| Formula | Symmetry | System | Method | Remark | ¹⁷O isotropic hyperfine coupling constant [MHz] | A_dip(¹⁷O) (A∥ = A_iso + 2A_dip) [MHz] | Nuclear quadrupole coupling constant of ¹⁷O [MHz] | N↑ − N↓ in the atom's Voronoi cell [electrons] |
|---|---|---|---|---|---|---|---|---|
| HfO2 | Pca21 | Al on Hf's site next to N on O's site, charge +1, spin 1/2, on the O site with 3 Hf at a mean 2.10 Å, about C1 symmetry, nucleus: O with 1 N at 1.41 Å and 2 Hf at 2.15 to 2.27 Å, 1.41 Å from the atom with the most spin | DD-PBE0 on HSE06 geometries | the electron may be partly the host's own | -7.02 | -18.9 | -11.8 | 0.098 |